Compound  Space group  System  Theory  Formation energy [eV]
PbSr3Te4  Pmmm, orthorhombic  neutral interstitial tellurium, 32-atom cell, from the pure elements  DFT-r2SCAN  2.21
In5GaSe3S3  P1  neutral In interstitial, 36-atom cell, from the pure elements  rVV10  1.33